At the evGW0 level, diamond-cubic germanium (Fd-3m, no. 227) (geometry optimized with r2SCAN) shows a calculated smallest valence-to-conduction band separation at the same k-point of 0.84 eV.